{"formula": "tetragonal Fe5Pt4Ni", "sg": "P4/mmm, no. 123", "xc": "OFR2", "D(E) averaged from about 0.2 eV below to about 0.2 eV above EF [states/eV per atom]": 0.702, "spin polarisation near the Fermi level [%]": -48.83, "largest atomic spin magnetic moment [μ_B]": 2.997}
{"formula": "In4AlAsSb4", "sg": "R3m", "case": "-1.5% biaxial strain in the (0001) plane", "xc": "PBEsol", "calculated VBM–CBM gap [eV]": 0.0}
{"formula": "VMnNi2", "sg": "I4/mmm", "xc": "MACE-MPA-0 (machine-learned potential)", "bulk modulus K [GPa]": 168}
{"formula": "triclinic AlGa4NP4", "sg": "P1, no. 1", "case": "-1.6% biaxial strain in the (001) plane", "xc": "PBEsol", "mean atomic volume [Å^3/atom]": 18}
{"formula": "cubic CoNi3Se4", "sg": "P-43m, no. 215", "case": "-1% biaxial strain in the (110) plane", "xc": "r2SCAN", "calculated VBM–CBM gap [eV]": 0.0}
{"formula": "rhombohedral CdCr2SnO6", "sg": "R3, no. 146", "xc": "mTASK", "net magnetic moment μ [μB/atom]": 0.6}
{"formula": "α-In2Te3", "measured": "In2Te3 (α, F-43m): band gap = 1.2 eV (0 K)", "xc": "LDA", "calculated VBM–CBM gap [eV]": 0.0}
{"formula": "tetragonal LaCdGa2Al4", "sg": "P4/mmm, no. 123", "xc": "PBEsol", "D(E) averaged from about 0.2 eV below to about 0.2 eV above EF [states/eV per atom]": 0.354, "shear modulus (VRH average) [GPa]": 36.89, "Young's modulus (Voigt–Reuss–Hill average) [GPa]": 94.53, "stiffness matrix element C11 [GPa]": 101.9, "stiffness matrix element C12 [GPa]": 50.82, "stiffness matrix element C13 [GPa]": 53.11}